According to r2SCAN, KCu5S3 (space group C2/c, No. 15) has an atomic volume of 17.8 A^3/atom.

At the r2SCAN level, Ni8Zn6Te (space group P4/mmm, No. 123) shows an atomic volume of 12.5 A^3/atom.